Compound & Symmetry & System & Functional & Lattice contribution to the thermal conductivity [W/(m K)] & k$_L$ (no isotope scattering) [W/(m K)] & Lattice thermal conductivity at a grain size of 100 nm [W/(m K)] & Lattice contribution to the thermal diffusivity [mm²/s] & Volumetric heat capacity at constant volume [MJ/(m³ K)] & Specific-heat-weighted anharmonic phonon linewidth in percent of frequency \\
\hline
strontium manganese nitride Sr$_2$MnN$_3$ & No. 2 & at 300 K & r2SCAN & 3.6 & 3.6 & 2.6 & 1.7 & 2.13 & 2.1 \\